crystal  case  method  remark  result
Langmuir–Hinshelwood step Me-amd* + O* → CH₃NC(CH₃)NCH₂* + OH* on Co(0001)  Me-amd: N,N'-dimethylacetamidinate  rev-vdW-DF2  -  d(C–H) at the transition state for the bond being cleaved 1.45 angstrom; TS H···O distance (bond formation) 1.20 angstrom; rigid-slab imaginary frequency at the first-order saddle point, given as a positive number 1283 1/cm; Q_ads^TS (Bader, net) -1.34 e; zero-point energy contribution to the forward activation barrier -0.16 eV
reaction Ir(acac)(CO)2* → Ir(CH3C(O)CC(CH3)O)(CO)2* + H* on Ir(211) precovered with 5.5 H per nm²  1.82 nm² cell, acac: acetylacetonate  rev-vdW-DF2  the barrier may be far too high, as the path may not begin at the reactant's lowest pose  d(C–H) at the transition state for the bond being cleaved 1.56 angstrom; rigid-slab imaginary frequency at the first-order saddle point, given as a positive number 761 1/cm; Q_ads^TS (Bader, net) -0.14 e; zero-point energy contribution to the forward activation barrier -0.16 eV
dissociation of adsorbed CH₂C(O)CHCCH into CH₂C(O)CHCC* and H* on Al-terminated NiAl(100)  -  rev-vdW-DF2  -  d(C–H) at the transition state for the bond being cleaved 1.76 angstrom; rigid-slab imaginary frequency at the first-order saddle point, given as a positive number 708 1/cm; Q_ads^TS (Bader, net) -3.25 e; zero-point energy contribution to the forward activation barrier -0.13 eV
the reaction cyclo[CH2CH2CH2CH2CH2]* → cyclo[CH2CH2CH2CH2CH]* + H* on Sc/Si-terminated ScSi(010) (axes c < a < b)  -  rev-vdW-DF2  -  d(C–H) at the transition state for the bond being cleaved 1.75 angstrom; rigid-slab imaginary frequency at the first-order saddle point, given as a positive number 894 1/cm; Q_ads^TS (Bader, net) -0.78 e; zero-point energy contribution to the forward activation barrier -0.23 eV
the reaction Hf(N(CH3)2)3(Cp)* → Hf(CH3NCH2)(N(CH3)2)2(Cp)* + H* on Hf/N-terminated HfN(100)  -  rev-vdW-DF2  -  d(C–H) at the transition state for the bond being cleaved 1.75 angstrom; rigid-slab imaginary frequency at the first-order saddle point, given as a positive number 987 1/cm; Q_ads^TS (Bader, net) -1.15 e; zero-point energy contribution to the forward activation barrier -0.20 eV
the reaction cyclo[CH2CH2CH2CHCH]* → cyclo[CH2CH2CHCHCH]* + H* on Al-terminated D023-ZrAl3(110)  -  rev-vdW-DF2  -  d(C–H) at the transition state for the bond being cleaved 1.52 angstrom; rigid-slab imaginary frequency at the first-order saddle point, given as a positive number 1056 1/cm; Q_ads^TS (Bader, net) -1.40 e; zero-point energy contribution to the forward activation barrier -0.18 eV
surface reaction CH₃N(CH₃)CH₂CH₂N_ads → CH₃N(CH₂)CH₂CH₂N_ads + H_ads on CoSi₂(110), Co/Si termination  -  rev-vdW-DF2  -  d(C–H) at the transition state for the bond being cleaved 1.63 angstrom; rigid-slab imaginary frequency at the first-order saddle point, given as a positive number 852 1/cm; Q_ads^TS (Bader, net) -1.41 e; zero-point energy contribution to the forward activation barrier -0.20 eV
reaction Ru(EtCp)(dmpd)* → Ru(CH3C(CH2)CHC(CH2)CH2)(EtCp)* + H* on Ru(10-15) precovered with 5.9 NH per nm²  1.69 nm² cell, dmpd: 2,4-dimethylpentadienyl  rev-vdW-DF2  the barrier may be far too high, as the path may not begin at the reactant's lowest pose; the layer rearranges into a higher form than its reference, and a lower one may exist; the search may have missed a lower arrangement of the layer  d(C–H) at the transition state for the bond being cleaved 1.54 angstrom; rigid-slab imaginary frequency at the first-order saddle point, given as a positive number 862 1/cm; Q_ads^TS (Bader, net) -0.48 e; zero-point energy contribution to the forward activation barrier -0.20 eV
the reaction CCHCHCHC* → CCHCHCC* + H* on Al/Ru-terminated RuAl(110)  -  rev-vdW-DF2  -  d(C–H) at the transition state for the bond being cleaved 1.53 angstrom; rigid-slab imaginary frequency at the first-order saddle point, given as a positive number 795 1/cm; Q_ads^TS (Bader, net) -1.69 e; zero-point energy contribution to the forward activation barrier -0.20 eV
loss of one H atom from adsorbed Rh(CH₂CHCH₂) to the Rh(100) surface, leaving Rh(CH₂CHCH)* and H*  -  rev-vdW-DF2  -  d(C–H) at the transition state for the bond being cleaved 1.62 angstrom; rigid-slab imaginary frequency at the first-order saddle point, given as a positive number 776 1/cm; Q_ads^TS (Bader, net) -0.09 e; zero-point energy contribution to the forward activation barrier -0.11 eV
surface reaction CH₃CHCH₂_ads → CH₃CCH₂_ads + H_ads on Ti₅Si₃(0001), Si/Ti termination  -  rev-vdW-DF2  the program warned about an electronic state  d(C–H) at the transition state for the bond being cleaved 1.35 angstrom; rigid-slab imaginary frequency at the first-order saddle point, given as a positive number 488 1/cm; Q_ads^TS (Bader, net) -1.31 e; zero-point energy contribution to the forward activation barrier -0.14 eV
CH₂CCH* → CH₂CC* + H* step on the (101) face of Al/Cu-terminated θ-CuAl₂  -  rev-vdW-DF2  -  d(C–H) at the transition state for the bond being cleaved 1.59 angstrom; rigid-slab imaginary frequency at the first-order saddle point, given as a positive number 1186 1/cm; Q_ads^TS (Bader, net) -2.61 e; zero-point energy contribution to the forward activation barrier -0.19 eV
Ta(CH₃)₂(ads) → Ta(CH₂)(CH₃)(ads) + H(ads) on ε-TaN(101̄1) (N termination)  -  rev-vdW-DF2  -  d(C–H) at the transition state for the bond being cleaved 1.42 angstrom; rigid-slab imaginary frequency at the first-order saddle point, given as a positive number 824 1/cm; Q_ads^TS (Bader, net) 0.41 e; zero-point energy contribution to the forward activation barrier -0.14 eV
TiSi₂(131) surface step CH₃CH₂CH₂C(ad) → CH₃CH₂CHC(ad) + H(ad) (Strukturbericht C54, Si/Ti-terminated, cell edges a < b < c)  -  rev-vdW-DF2  -  d(C–H) at the transition state for the bond being cleaved 1.66 angstrom; rigid-slab imaginary frequency at the first-order saddle point, given as a positive number 740 1/cm; Q_ads^TS (Bader, net) -1.89 e; zero-point energy contribution to the forward activation barrier -0.17 eV
CH₃CH₂OH(a) → CH₂CH₂OH(a) + H(a) on the Mo(110) surface with a preadsorbed iodine density of 5.3 atoms/nm²  1.12 nm² cell  rev-vdW-DF2  the barrier may be too high, as the path starts above the reactants' lowest state  d(C–H) at the transition state for the bond being cleaved 1.50 angstrom; rigid-slab imaginary frequency at the first-order saddle point, given as a positive number 918 1/cm; Q_ads^TS (Bader, net) -0.43 e; zero-point energy contribution to the forward activation barrier -0.15 eV
the reaction CCCHCC* → CCCCC* + H* on Al/Co-terminated CoAl(110) precovered with 3.3 I per nm²  0.91 nm² cell  rev-vdW-DF2  -  d(C–H) at the transition state for the bond being cleaved 1.49 angstrom; rigid-slab imaginary frequency at the first-order saddle point, given as a positive number 1201 1/cm; Q_ads^TS (Bader, net) -2.08 e; zero-point energy contribution to the forward activation barrier -0.20 eV